| formula | space group | theory | Te 5p electron count per atom (filled states) | E<sub>F</sub>-referenced center of mass of the occupied Te 5p partial DOS [eV] |
|---|---|---|---|---|
| Y<sub>6</sub>AlTe<sub>5</sub> | C2/m, No. 12 | r2SCAN+rVV10 | 4.5 | -4.30 |